| formula | system | method | remark | lg(k_des/s⁻¹), molecular desorption, T = 250 °C |
|---|---|---|---|---|
| bare TiN(100) surface | MoO2Br2 adsorbed on a full inhibitor layer of acetic acid (bound by AcOH → C2H3O2* + ½ H2; 5.6 per nm²), 1.78 nm² supercell | transition-state theory on rev-vdW-DF2//r²SCAN+rVV10 | not checked against measurements; the adsorbed precursor is ionized, so this holds only at about one per cell; with estimated vibrations | 12.1 |